Simulation summary

At the RPBE level, an O_i-V_Al pair in Al6Re (space group Cmcm, no. 63) (Al vacancy, Wyckoff position 8f) (remark: not checked against measurements; only metastable, as the same atoms are lower as a pair) shows an E_f − E_f,min for O sites, Al-rich limit bounded by zero native defect formation energy of 1.41 eV, an E_f − E_f,min for O sites, Re-rich limit bounded by zero native defect formation energy of 0.99 eV and a defect formation energy relative to the lowest-energy O site, with chemical potentials halfway between their extremes of 1.20 eV. At the DFT-r2SCAN level, an O_i-V_La pair in lanthanum disilicide (LaSi2) (space group I4_1/amd, no. 141) (remark: not checked against measurements; probably only metastable against splitting into two defects) shows an E_f − E_f,min for O sites, La-rich limit bounded by zero native defect formation energy of 2.71 eV, an E_f − E_f,min for O sites, Si-rich limit bounded by zero native defect formation energy of 0.29 eV and a defect formation energy relative to the lowest-energy O site, with chemical potentials halfway between their extremes of 1.45 eV.